First-principles data

Crystal & Space group & Theory & B0 [GPa] \\
\hline
MgZrHg & P4/nmm & DFT (PBEsol) & 71 \\
Fe6CoPd2Ni3 & P4mm & PET-OMat-S (machine-learned potential) & 151 \\
MgSc₂SiSe₆ & R3̄ & r2SCAN meta-GGA & 53 \\
Mg₂CdZnTe₄ & I4̄2m & PET-OMat-S+D3(BJ) (machine-learned potential) & 40 \\
La3O & R-3c & MACE-MPA-0 (machine-learned potential) & 47 \\
Ta₆Pt₇ & R3̄m & r2SCAN meta-GGA & 263 \\
NbIrPb & F4̄3m & r2SCAN meta-GGA & 172 \\
CaGe₂S₃ & P3̄m1 & HISS & 69 \\